At the r2SCAN level, Ni2AgGa2 (P4/mbm, #127) shows a colour CIELAB (L*) of 76, a colour CIELAB (a*) of -3, a colour CIELAB (b*) of 1 and a colour CIELAB (C*) of 3.
According to r2SCAN shifted to the HSE06 gap, RbPdH2F8 (P-1, #2) has a refractive index at long wavelengths of 1.85, an electronic permittivity of 3.42, a birefringence at long wavelengths of 0.470, a birefringence at 589 nm of 1.163, an onset of direct absorption at 1 per μm of 1.76 eV and a calculated onset above band gap of 0.10 eV.
At the r2SCAN+rVV10 level, anti-Ruddlesden-Popper Ba4Sb2O (I4/mmm, #139) shows a mean Bader basin volume (Ba) of 29.3 Å³, a mean Bader basin volume (Sb) of 58.5 Å³ and a mean Bader basin volume (O) of 17.1 Å³.
At the r2SCAN+U level, NiSeO2 (P1, #1) shows a distance to the next valence band of its spin of 0.13 eV.
At the r2SCAN level, Ba3PdIn2 (C2/c, #15) shows an energy of formation of -0.54 eV/atom.
At the r2SCAN level, WNi8 (I4/mmm, #139) shows an elastic constant (C11) of 397 GPa, an elastic constant (C12) of 114 GPa, an elastic constant (C13) of 206 GPa, an elastic constant (C33) of 325 GPa, an elastic constant (C44) of 147 GPa and an elastic constant (C66) of 60.5 GPa.
At the HSE06 level, FeAsO4 (Pmn21, #31) shows a calculated least direct gap of 3.69 eV.
At the r2SCAN+rVV10 level, HgAl2TeSe3 (P1, #1) shows a distance to the next valence band of 0.09 eV.
According to r2SCAN, SrAu9Al3 (C2/m, #12) has a volume of 18.3 Å³/atom.
According to r2SCAN, Ba3La4O9 (R3, #146) has an electron density of states mass of 0.68 m_e, an effective density of conduction states at 300 K of 1.4e+19 per cm³, a distance to the next conduction band of 1.04 eV, a hole mass of 3.7 m_e, a hole density of states mass of 4.2 m_e and an effective density of valence states at 300 K of 2.2e+20 per cm³.
At the r2SCAN level, Sc6ZnBi2 (P-62m, #189) shows a site moments (Bi) of -0.04 μB.
According to HSE06, Sc3BiP2 (P63/mmc, #194) has a calculated band gap with spin-orbit coupling of 0.00 eV.
According to r2SCAN, Ba2MgPt3Sn4 (P-4m2) has a states at the Fermi level per eV per atom of its element (Ba 5d) of 0.47, a states at the Fermi level per eV per atom of its element (Pt 5d) of 0.29, a states at the Fermi level per eV per atom of its element (Sn 5s) of 0.041 and a states at the Fermi level per eV per atom of its element (Sn 5p) of 0.54.
According to r2SCAN+rVV10 shifted to the HSE06 gap, RaSn2O2(OH)2 (P21/m, #11) has a refractive index at 589 nm (perpendicular to the ab plane) of 2.03, a refractive index at 589 nm (along a) of 2.23 and a refractive index at 589 nm (along b) of 2.28.
At the r2SCAN level, β-Ca2(SO4)2·H2O shows an electrons per atom (filled shells, H 1s) of 0.3, a band centre from the valence band top (filled shells, H 1s) of -6.14 eV, an electrons per atom (filled shells, S 3p) of 1.2, a band centre from the valence band top (filled shells, S 3p) of -5.91 eV, an electrons per atom (filled shells, O 2p) of 5.0 and a band centre from the valence band top (filled shells, O 2p) of -2.63 eV.
According to r2SCAN+U shifted to the HSE06 gap, SrMg14NiO16 (P4/mmm) has a refractive index at 589 nm (across c) of 1.74 and a refractive index at 589 nm (along c) of 1.76.
At the r2SCAN+rVV10 level, C9H12Cl2NO4P (P-1) shows a field gradient Vzz (P) of -8.79 ×10²¹ V/m², a field gradient's asymmetry (P) of 0.49, a field gradient Vzz (N) of -4.65 ×10²¹ V/m², a field gradient's asymmetry (N) of 0.06, a quadrupole coupling size (N) of 2.30 MHz and a highest NQR line (N) of 1.76 MHz.
According to r2SCAN, La3NiInS7 (P63, #173) has a net moment of 0.00 μB/atom.
At the r2SCAN level, MgRu4Sn6 (I-42m) shows a permittivity at 633 nm (ε1) of 11 and a permittivity at 633 nm (ε2) of 12.
At the r2SCAN level, AgAl11O17 (Ama2, #40) shows an elastic constant (C44) of 105 GPa, an elastic constant (C55) of 30.9 GPa and an elastic constant (C66) of 30.2 GPa.
According to r2SCAN+rVV10, C2H3AgN3O4Re (P-1) has a mean Bader basin volume (Ag) of 20.2 Å³, a mean Bader basin volume (Re) of 11.3 Å³, a mean Bader basin volume (C) of 8.0 Å³, a mean Bader basin volume (O) of 16.6 Å³, a mean Bader basin volume (N) of 12.1 Å³ and a mean Bader basin volume (H) of 4.2 Å³.
At the r2SCAN level, MnRh6Zn (P4/mmm, #123) shows a mean Bader basin volume (Mn) of 9.7 Å³, a mean Bader basin volume (Rh) of 14.9 Å³ and a mean Bader basin volume (Zn) of 10.2 Å³.
According to r2SCAN, YPd2Ga3 (P6/mmm, #191) has a reflectance (450 nm) of 40 %, a reflectance (550 nm) of 52 %, a reflectance (633 nm) of 56 % and a reflectance (650 nm) of 56 %.
According to r2SCAN shifted to the HSE06 gap + SOC, BiSnBS4 (P21, #4) has a calculated onset above band gap of 0.18 eV, an onset of direct absorption at 10 per μm of 2.52 eV, a direct absorption at 589 nm of 1.5 per μm and an efficiency of an ideal solar cell 0.5 μm thick by direct absorption of 20.4 %.
At the HSE06 level, AgUCl6 (C2/m, #12) shows a calculated least direct gap of 2.52 eV.
According to r2SCAN+rVV10, CaLa2YTe4 (P2/m, #10) has a nearest neighbours (Y–Te) of 3.09 Å, a nearest neighbours (Ca–Te) of 3.11 Å and a nearest neighbours (La–Te) of 3.23 Å.
According to r2SCAN, Hf2Ru3Sn (P4/mmm, #123) has an electrons per atom (filled shells, Hf 5d) of 2.8, a band centre from the Fermi level (filled shells, Hf 5d) of -3.39 eV, an electrons per atom (filled shells, Ru 4d) of 7.5, a band centre from the Fermi level (filled shells, Ru 4d) of -3.05 eV, an electrons per atom (filled shells, Sn 5s) of 1.2 and a band centre from the Fermi level (filled shells, Sn 5s) of -9.32 eV.
According to r2SCAN, ScZrNiIr (F-43m, #216) (remark: metallic, and in good metals electrons carry most of the heat) has a bulk over shear modulus of 3.26, a longitudinal sound speed of 4.82 km/s, a transverse sound speed of 2.25 km/s, a mean sound speed of 2.53 km/s, a Debye temperature of 295 K and a minimum lattice thermal conductivity of 0.79 W/(m K).
At the HSE06 level, RbKRuCl6 (P312, #149) shows a calculated band gap of 1.88 eV.
At the r2SCAN level, BaAuIn2Sn (Imm2, #44) shows an electrons per atom (filled shells, Ba 5p) of 6.0, a band centre from the Fermi level (filled shells, Ba 5p) of -13.95 eV, an electrons per atom (filled shells, Au 5d) of 9.6, a band centre from the Fermi level (filled shells, Au 5d) of -4.88 eV, an electrons per atom (filled shells, In 5s) of 1.3 and a band centre from the Fermi level (filled shells, In 5s) of -5.34 eV.
According to HSE06, C16H28N10O10Zn (P-1) has a calculated band gap of 5.01 eV.
According to r2SCAN+rVV10, In2Sn5Bi2 (C2/m, #12) has an absorption of a small sphere in water (400 to 700 nm) of 5.7 μm²/μm³ and an absorption of a small sphere in water (700 to 1350 nm) of 1.7 μm²/μm³.